According to DFT (r2SCAN), ScVCo2Sb2 (Pmn21) (at 300 K) has a κph ∥ a of 12 W/(m·K), a lattice thermal conductivity along the b axis of 9.2 W/(m·K) and a lattice thermal conductivity along [001] of 12 W/(m·K).
According to r²SCAN+U, Co2Si(P2O7)2 (C2/c, monoclinic) has a root-mean-square displacement of Co along one axis at 298 K of 0.084 Å, a root-mean-square displacement of Si along one axis at 298 K of 0.067 Å, a root-mean-square displacement of P along one axis at 298 K of 0.073 Å and a root-mean-square displacement of O along one axis at 298 K of 0.098 Å.